Simulation summary

We ran DFT (r2SCAN) on UNiSn in F-43m and found that its ⟨q$_{Bader}$⟩(U) is 1.40 e, its ⟨q$_{Bader}$⟩(Ni) is -0.88 e and its ⟨q$_{Bader}$⟩(Sn) is -0.52 e.
We ran DFT (r2SCAN) on Sr2Ca8Mg in P4/mmm and found that its ⟨q$_{Bader}$⟩(Sr) is 0.91 e, its ⟨q$_{Bader}$⟩(Ca) is 0.12 e and its ⟨q$_{Bader}$⟩(Mg) is -2.77 e.
When Sr$_3$Pt$_8$Ge in R3m, #160 is calculated with DFT (r2SCAN), the ⟨q$_{Bader}$⟩(Sr) is 1.40 e, the ⟨q$_{Bader}$⟩(Pt) is -0.58 e and the ⟨q$_{Bader}$⟩(Ge) is 0.40 e.
When ordered Hf$_{0.5}$Ti$_{0.5}$Fe in P4/mmm, #123 is calculated with DFT (r2SCAN), the ⟨q$_{Bader}$⟩(Hf) is 1.30 e, the ⟨q$_{Bader}$⟩(Ti) is 1.33 e and the ⟨q$_{Bader}$⟩(Fe) is -1.31 e.
When LiPb$_2$GaCl$_6$ in R3, #146 is calculated with r2SCAN+rVV10, the ⟨q$_{Bader}$⟩(Li) is 0.92 e, the ⟨q$_{Bader}$⟩(Pb) is 1.35 e, the ⟨q$_{Bader}$⟩(Ga) is 0.73 e and the ⟨q$_{Bader}$⟩(Cl) is -0.72 e.
When TiTaAl6 in P4/mmm is calculated with DFT (r2SCAN), the ⟨q$_{Bader}$⟩(Ti) is 0.89 e, the ⟨q$_{Bader}$⟩(Ta) is -1.07 e and the ⟨q$_{Bader}$⟩(Al) is 0.03 e.
We ran r2SCAN+rVV10 on FrBiHgTe$_3$ in Cmcm, #63 and found that its ⟨q$_{Bader}$⟩(Fr) is 0.78 e, its ⟨q$_{Bader}$⟩(Bi) is 0.88 e, its ⟨q$_{Bader}$⟩(Hg) is 0.08 e and its ⟨q$_{Bader}$⟩(Te) is -0.58 e.
We ran DFT (r2SCAN) on AgZn$_5$Ga$_2$ in I4/mmm, #139 and found that its ⟨q$_{Bader}$⟩(Ag) is -0.34 e, its ⟨q$_{Bader}$⟩(Zn) is 0.09 e and its ⟨q$_{Bader}$⟩(Ga) is -0.05 e.
When BeGaAlSe$_4$ in I-4, #82 is calculated with DFT (r2SCAN), the ⟨q$_{Bader}$⟩(Be) is 1.63 e, the ⟨q$_{Bader}$⟩(Ga) is 1.10 e, the ⟨q$_{Bader}$⟩(Al) is 2.22 e and the ⟨q$_{Bader}$⟩(Se) is -1.24 e.
We ran DFT (r2SCAN) on FeNi$_3$Pd in P-1, #2 and found that its ⟨q$_{Bader}$⟩(Fe) is 0.53 e, its ⟨q$_{Bader}$⟩(Ni) is -0.05 e and its ⟨q$_{Bader}$⟩(Pd) is -0.39 e.
We ran DFT (r2SCAN) on Li$_5$Ce$_5$Si$_4$N$_{12}$ in P-4b2, #117 and found that its ⟨q$_{Bader}$⟩(Li) is 0.87 e, its ⟨q$_{Bader}$⟩(Ce) is 1.88 e, its ⟨q$_{Bader}$⟩(Si) is 3.14 e and its ⟨q$_{Bader}$⟩(N) is -2.19 e.
We ran DFT (r2SCAN) on La$_8$Ir$_2$Pt$_3$ in C2/m, #12 and found that its ⟨q$_{Bader}$⟩(La) is 1.19 e, its ⟨q$_{Bader}$⟩(Ir) is -2.04 e and its ⟨q$_{Bader}$⟩(Pt) is -1.82 e.